Simulation summary

- silicon (Si), N interstitial defect, charge 0, Cs symmetry, local vibrational mode: the 2nd highest of 4: DFT-r2SCAN Δω_harm (¹⁴N → ¹⁵N at the defect N) -19.0 cm^-1
- wurtzite GaN in P63mc, Ca on Ga's site next to P on N's site, charge +1, C1 symmetry, local vibrational mode: the 2nd highest of 3, in a phonon gap: DFT-r2SCAN (remark: its lab check passed, but had no case like this) change in harmonic vibrational frequency upon ¹⁵N labeling of one ¹⁴N located 1.82 Å from the P of the defect -9.2 cm^-1
- monoclinic HfO2 in P21/c, Sc on Hf's site next to interstitial H, charge 0, C1 symmetry, local vibrational mode: the 3rd highest of 3, a bend or wag of H across its bond to O: DFT-r2SCAN (remark: may lie within the host's longitudinal optical band) ¹⁶O → ¹⁸O isotope shift of the harmonic frequency for an O atom 0.98 Å from the defect H atom -2.7 cm^-1
- 4H-silicon carbide, H interstitial defect neighboring a N interstitial defect, 4H polytype, charge +1, Cs symmetry, local vibrational mode: the 5th highest of 5, in a phonon gap: DFT-r2SCAN (remark: its lab check passed, but had no case like this) Δω_harm (¹⁴N → ¹⁵N at the defect N) -1.9 cm^-1, change in harmonic vibrational frequency when carbon-13 replaces one carbon-12 atom 1.09 Å from the defect's hydrogen -8.0 cm^-1
- β-Si3N4 in P63/m, interstitial N, charge -1, C1 symmetry, local vibrational mode: the highest of 2 found about its light atoms, in a phonon gap: DFT-r2SCAN (remark: its lab check passed, but had no case like this; the structure may be metastable in r2SCAN; the defect has a further local mode, which wasn't calculated) Δω_harm (¹⁴N → ¹⁵N at the defect N) -8.1 cm^-1, harmonic isotopic shift on substituting ¹⁵N for ¹⁴N at a site 1.54 Å from the defect's N -6.9 cm^-1
- alpha-quartz silicon dioxide in No. 154, B interstitial defect, charge +3, C2 symmetry, local vibrational mode: the 3rd highest of 4, in a phonon gap: DFT-r2SCAN (remark: its lab check passed, but had no case like this) ¹¹B→¹⁰B isotope shift of the harmonic frequency for the defect's B atom 9.7 cm^-1